Simulation summary

compound & system & theory & interatomic distance R(B-Br) for the bond cleaved during the reaction [Å] & Mayer bond order (MBO) of the B–Br bond cleaved during the reaction & interatomic distance R(H-O) for the bond cleaved during the reaction [Å] & Mayer bond order (MBO) of the H–O bond cleaved during the reaction & B–O separation for the bond created by the reaction [Å] & Mayer bond order of the new B–O bond made by the reaction \\
\hline
initial complex formed between BBr$_3$ and CH$_3$C(O)OH in the gas phase before protolytic cleavage to BBr$_2$OC(CH$_3$)(O) and HBr & singlet & ωB97X-D3(BJ) & 2.03 & 1.05 & 1.00 & 0.84 & 1.54 & 0.82 \\